Simulation summary

HSE06 predicts that SrTe3 [P-421m] has a calculated minimum direct energy gap of 1.583 eV, a VRH shear modulus G of 18.43 GPa, a polycrystalline Young's modulus (Hill) of 45.93 GPa, a C11 of 49.52 GPa, a C12 of 30.05 GPa and a C13 of 13.21 GPa.